V7Mo2 [C2/m]; r²SCAN; bulk modulus 198 GPa
Ba3MgIr2O9 [P-3m1]; r²SCAN; bulk modulus 150 GPa
BaAg8Al4 [I4/mmm]; r²SCAN; bulk modulus 82 GPa
BaPtIn2Ge [I4mm]; r²SCAN; bulk modulus 66 GPa
Zr10Ga3Bi3 [P-62m]; r²SCAN; bulk modulus 111 GPa
LiCo2P3O10 [P21/m]; r2SCAN+U; bulk modulus 114 GPa
MgCo4O8 [C2/m]; r2SCAN+U; bulk modulus 115 GPa
CsTlWS4 [P21/m]; r2SCAN+rVV10; bulk modulus 20 GPa
KGaH3BP2O10 [C2/c]; r²SCAN; bulk modulus 68 GPa
Y8SiSe4S3 [R-3m]; r²SCAN; bulk modulus 84 GPa
Ni2ZnSi [P4/mmm]; r²SCAN; bulk modulus 180 GPa
C13H13OP [Pc]; r2SCAN+rVV10; bulk modulus 13 GPa
Ni3CdN [Pm-3m]; r²SCAN; bulk modulus 203 GPa
BaBi3Fe3TiO12 [R3]; r2SCAN+U; bulk modulus 107 GPa
beta-erbium dihydride; r²SCAN; bulk modulus 93 GPa
Ca3Al2P4 [C2/c]; r²SCAN; bulk modulus 62 GPa
Ca2Cu3AlGe4 [P-4m2]; r²SCAN; bulk modulus 85 GPa
Sc4Co [I41/amd]; r²SCAN; bulk modulus 64 GPa
Fe7(PO4)6 [P-1]; r2SCAN+U; bulk modulus 119 GPa
Pt9In2Bi [P4/mmm]; r²SCAN; bulk modulus 207 GPa
TiRhPt [P63/mmc]; r²SCAN; bulk modulus 235 GPa
lutetium niobate [C2/m]; r²SCAN; bulk modulus 152 GPa
CaUO2(SeO3)2 [P-1]; r²SCAN; bulk modulus 38 GPa
Nb3GeN [Cmcm]; r²SCAN; bulk modulus 225 GPa